{"formula": "ScPb2BiO6", "sg": "Imm2", "xc": "PBE", "effective mass of electrons [m0]": 0.66}
{"formula": "Al2Ga6Te3Se3S2", "sg": "Pm", "case": "at 6 GPa", "xc": "GLLB-SC", "effective mass of electrons [m0]": 0.49}
{"formula": "InGa3O6", "sg": "Cm", "case": "at 4.5 GPa", "xc": "LDA", "effective mass of electrons [m0]": 0.22}
{"formula": "TiWO5", "sg": "Pmm2", "case": "on the lattice of SnWO5", "xc": "PBE", "effective mass of electrons [m0]": 0.57}
{"formula": "ordered GeS0.5Se0.25Te0.25", "sg": "Pm", "case": "biaxially strained by +1% in the (001) plane", "xc": "GLLB-SC", "remark": "doubtful", "effective mass of electrons [m0]": 0.85}
{"formula": "MgZn5O6", "sg": "P3m1", "case": "-1% biaxial strain in the (0001) plane", "xc": "PBE", "effective mass of electrons [m0]": 0.18}
{"formula": "GeSiO4", "sg": "P-6m2", "xc": "PBEsol", "effective mass of electrons [m0]": 0.51}
{"formula": "ordered Cd0.75Zn0.25Te0.5Se0.5", "sg": "Amm2", "case": "-1.2% uniaxial deformation along [001]", "xc": "vdW-DF-cx", "effective mass of electrons [m0]": 0.06}
{"formula": "Al4CdO7", "sg": "C2/c", "case": "-1.2% uniaxial deformation along [100]", "xc": "r²SCAN", "effective mass of electrons [m0]": 0.42}
{"formula": "Ga2Al3YN6", "sg": "P3m1", "xc": "r²SCAN", "effective mass of electrons [m0]": 0.51}
{"formula": "CeAg2As2", "sg": "P-3m1", "xc": "PBEsol", "remark": "doubtful", "effective mass of electrons [m0]": 6.13}
{"formula": "kyawthuite (bismuth antimonate)", "xc": "PBEsol+D3(BJ)", "effective mass of electrons [m0]": 0.71}
{"formula": "SrCaSn2O6", "sg": "Fm-3m", "case": "at 2.5 GPa", "xc": "PBE+D3", "effective mass of electrons [m0]": 0.17}
{"formula": "HfGeSi2O8", "sg": "Pm", "case": "+3% biaxial strain in the (010) plane", "xc": "optB86b-vdW", "effective mass of electrons [m0]": 0.56}
{"formula": "InBi2SbTe6", "case": "2D slab", "xc": "r²SCAN", "effective mass of electrons [m0]": 0.27}
{"formula": "ordered W0.5Mo0.5Te2", "sg": "C2/m", "case": "+1.5% uniaxial deformation along [010]", "xc": "rev-vdW-DF2", "remark": "doubtful", "effective mass of electrons [m0]": 0.49}
{"formula": "ordered W0.5Mo0.5Se1.5Te0.5", "sg": "P3m1", "xc": "GLLB-SC", "effective mass of electrons [m0]": 0.72}
{"formula": "SnTiCa2O6", "sg": "I4/m", "xc": "SCAN", "effective mass of electrons [m0]": 0.80}
{"formula": "rutile titanium dioxide", "sg": "P4_2/mnm", "case": "biaxially strained by -1.2% in the (110) plane", "xc": "PBEsol", "remark": "doubtful", "effective mass of electrons [m0]": 0.84, "experimental value": "unstrained TiO2 (anatase, I41/amd): electron mass 1 m_e (smallest effective mass, slightly oxygen-deficient)"}
{"formula": "MgCdTe2", "sg": "R3m", "case": "+1.5% biaxial strain in the (0001) plane", "xc": "PBE", "effective mass of electrons [m0]": 0.11}
{"formula": "LaYAl2O6", "sg": "R32", "xc": "PBEsol", "effective mass of electrons [m0]": 1.27}
{"formula": "InSc6YN8", "sg": "C2/m", "case": "+0.8% uniaxial deformation along [001]", "xc": "PBE", "effective mass of electrons [m0]": 0.28}
{"formula": "ordered Ba0.5Sr0.5TiO3", "sg": "Amm2", "case": "at a pressure of 6 GPa", "xc": "r²SCAN", "effective mass of electrons [m0]": 0.59}
{"formula": "ordered Mg0.2Cd0.8Se0.4Te0.6", "sg": "I-4m2", "case": "-1.5% uniaxial deformation along [110]", "xc": "LDA", "effective mass of electrons [m0]": 0.07}
{"formula": "VTaO5", "sg": "P2/m", "case": "biaxially strained by +3% in the (001) plane", "xc": "PBE", "remark": "doubtful", "effective mass of electrons [m0]": 1.33}
{"formula": "Ge2Si", "sg": "Imma", "xc": "rev-vdW-DF2", "remark": "doubtful", "effective mass of electrons [m0]": 0.08}
{"formula": "Zr2HfO6", "sg": "Immm", "case": "at a pressure of 4 GPa", "xc": "PBEsol", "effective mass of electrons [m0]": 0.78}
{"formula": "CdPbS2", "sg": "P3m1", "xc": "r²SCAN", "effective mass of electrons [m0]": 0.42}
{"formula": "orthorhombic SiS2", "sg": "Ibam", "xc": "PBE+D3(BJ)", "effective mass of electrons [m0]": 0.92}
{"formula": "alpha-SnS", "sg": "Pnma", "xc": "revPBE", "effective mass of electrons [m0]": 0.19, "experimental value": "electron mass 0.45 m_e (density-of-states, approximate)"}
{"formula": "ordered Hf0.5Zr0.25Ti0.25O2", "sg": "I-4", "xc": "r²SCAN+D3(BJ)", "effective mass of electrons [m0]": 2.97}
{"formula": "TaInCa2O6", "sg": "I4/m", "case": "same cell size and shape as Sr2InTaO6", "xc": "LAK", "effective mass of electrons [m0]": 0.41}